Calculated properties

4H-ZnS, input structure in space group P63mc by HSEsol -> calculated smallest valence-to-conduction band gap at the same k-point 3.374 eV; vs expt.: band gap = 3.85 eV (4H)
WZ GaAs by PBE -> shear modulus (VRH average) 38.85 GPa, Young's modulus E in the Hill approximation 96.25 GPa, elastic stiffness c11 118.8 GPa, elastic stiffness c12 39.72 GPa, elastic stiffness c13 24.84 GPa, elastic stiffness c33 136.1 GPa; vs expt.: GaAs (F-43m): shear modulus = 47 GPa (polycrystal, 298 K), Young's modulus = 117 GPa
orthorhombic Co3Pt3Fe2 (Cmmm), under 20 GPa pressure by LDA -> D(E) averaged from about 0.2 eV below to about 0.2 eV above EF 0.915 states/eV per atom, spin polarization near the Fermi level -14.20 %, max. atomic spin moment ms 2.647 Bohr magnetons
Al2AsSb (P3m1) by PBEsol -> density 3.999 g/cm^3, cell length a 4.177 angstrom, cell parameter along the c axis 6.889 angstrom, ⟨d⟩ from the Al site to its 4 NNs 2.569 angstrom
SbNbTe4 (P-6m2) by LDA -> D(E) averaged from about 0.2 eV below to about 0.2 eV above EF 0.760 states/eV per atom
rhombohedral Ti4CaS8 (R-3m), ε_[11-20] = +1%, uniaxial by PET-OMat-S (machine-learned potential) -> strain energy per atom 0.717 meV atom⁻¹, tension-positive uniaxial stress 1.044 GPa
orthorhombic TiHfPb2O6 (Pmm2) by PBEsol -> cell length a 4.015 angstrom, b-axis lattice constant 7.935 angstrom, cell parameter along the c axis 4.179 angstrom, density 9.189 g/cm^3, mean NN distance 2.041 angstrom, minimum first-shell distance around Pb 2.489 angstrom
Bi2S3, sheet by PBE+D4 -> electron affinity χ 4.57 eV
TiRu3Al6 (Amm2), -1% biaxial strain in the (010) plane by r²SCAN -> D(E) averaged from about 0.2 eV below to about 0.2 eV above EF 0.344 states/eV per atom, strain energy per atom 3.054 meV atom⁻¹, average in-plane normal stress (+ tensile, − compressive) -3.573 GPa
trigonal PtNbHfSe6 (P3m1) by PBE+D3(BJ) -> density 7.895 g/cm^3, mean NN distance 2.594 angstrom, cell length a 3.633 angstrom, cell parameter along the c axis 17.30 angstrom, ⟨d⟩ from the Nb site to its 6 NNs 2.634 angstrom
orthorhombic B4P2AsSb (Pmm2), ε_[001] = +2%, uniaxial by LDA -> cell volume per atom 13.3 Å3/atom
TaSi4C5 (Imm2) by PET-MAD-S 1.6 (machine-learned potential) -> lowest ω_opt(Γ) (< 0 if imaginary) 139.1 1/cm
orthorhombic Al3Cd5 (Amm2), -1% biaxial strain parallel to (001) by PET-OMat-S (machine-learned potential) (remark: doubtful) -> strain energy per atom 1.262 meV atom⁻¹, average in-plane normal stress (+ tensile, − compressive) -0.928 GPa
In2PSb (P3m1), on the lattice of In2PAs by HSE06 -> calculated band gap Eg 0.00 eV
Cs2GeCl3I3 (R3m), +0.75% uniaxial strain along [0001] by r²SCAN -> calculated smallest valence-to-conduction band gap at the same k-point 0.476 eV
tetragonal Nb2ZrHfO8 (P-4m2), -3% biaxial strain parallel to (001) by LDA (remark: doubtful) -> D(E) averaged from about 0.4 eV below to about 0.4 eV above EF 0.542 states/eV per atom
monoclinic Ni3PdGe2Si2 (Pm) by SevenNet-l3i5 (machine-learned potential) -> shear modulus (VRH average) 39.73 GPa, Young's modulus E in the Hill approximation 109.2 GPa
cubic Ta (Im-3m), -2% biaxial strain parallel to (001) by spline MEAM (force field) -> strain energy per atom 11.62 meV atom⁻¹, average in-plane normal stress (+ tensile, − compressive) -5.386 GPa
rhombohedral InSbSe3 (R3m) by PBE+D3(BJ) -> cell volume per atom 25.7 Å3/atom
monoclinic NiTi2HfSi4 (Pm) by PET-OMat-S (machine-learned potential) -> E_f -0.54 eV/atom
VSSe, 2D slab, ε_biax = -0.5% in plane by PET-OMat-S (machine-learned potential) (remark: without LO-TO splitting) -> ω_max(Γ) 386 1/cm
monoclinic ordered W0.4Mo0.6 (C2/m), ε_[001] = -1%, uniaxial by PET-OMAD-S (machine-learned potential) -> strain energy per atom 1.205 meV atom⁻¹, tension-positive uniaxial stress -2.604 GPa
HfSSe, sheet by PET-OMat-S (machine-learned potential) -> E_f -1.47 eV/atom
orthorhombic Ga3P2As (Imm2), ε_[001] = +1.2%, uniaxial by PBE -> cell volume per atom 21.9 Å3/atom